tetragonal sodium beryllium phosphide (NaBeP) (space group P4/nmm, No. 129), (100) surface plane, d_slab = 5.6 Å / HSE06 / mean distance to the nearest neighbour: 2.398 Å / distance between the film's outermost nuclei: 4.144 Å / shortest distance between two atoms: 2.108 Å
Bi2Sb2S3Te3 (space group Pm), sheet, 1 layer / r2SCAN+D3(BJ) / mean distance to the nearest neighbour: 2.783 Å / height between the outermost atoms: 7.563 Å / lattice constant a: 4.130 Å / lattice constant b: 7.138 Å
TaWMo3 (space group Cm), (010) surface, 4.5 Å film / r2SCAN / mean distance to the nearest neighbour: 2.563 Å / distance between the film's outermost nuclei: 2.353 Å / shortest distance between two atoms: 2.534 Å
HfSbSe4 (space group C2/m), sheet, 1 layer / r2SCAN+D3(BJ) / mean distance to the nearest neighbour: 2.691 Å / height between the outermost atoms: 3.172 Å / lattice constant a: 3.785 Å / lattice constant b: 6.754 Å